{"formula": "CaV2O6", "sg": "C2/m", "case": "S substituting for O (site 1 of 3), 1 in 36", "xc": "DFT (PBEsol)", "substitution energy [eV]": 2.83}
{"formula": "monoclinic cesium gallium selenide (CsGaSe2)", "sg": "C2/c", "case": "Cl_Se, 1 in 16", "xc": "DFT (PBEsol)", "substitution energy [eV]": 0.28}
{"formula": "L12 NbRu3", "sg": "Pm-3m", "case": "Ta_Nb, 1 in 8", "xc": "DFT (r2SCAN)", "substitution energy [eV]": -0.21}
{"formula": "tetragonal titanium platinum nickel germanide (Ti2PtNiGe2)", "sg": "P-4m2", "case": "As_Ge, 1 in 8", "xc": "AM05", "remark": "doubtful: it includes the strain energy of another functional's geometry", "substitution energy [eV]": 0.27}